At the DFT-PBEsol level, an ultrathin sheet of NbReS4 (+2.4% biaxial strain in its plane) shows a directional harmonic mean hole mass ⟨1/m_h*⟩⁻¹ of 1.655 m_e, an energy difference ΔE with respect to the unstrained lattice of 16.05 meV per atom and a mean in-plane 2D stress (positive = tensile) of 3.673 N/m.
According to DFT-PBEsol, YLuTa2O8 (P2, #3) has a directional harmonic mean hole mass ⟨1/m_h*⟩⁻¹ of 2.767 m_e.
At the rev-vdW-DF2 level, ordered Ge0.25Sn0.75O2 (Cmmm, #65) shows a directional harmonic mean hole mass ⟨1/m_h*⟩⁻¹ of 1.625 m_e.
At the DFT-PBEsol level, SrPbTi2O6 (Pmm2) (remark: doubtful) shows a directional harmonic mean hole mass ⟨1/m_h*⟩⁻¹ of 1.432 m_e.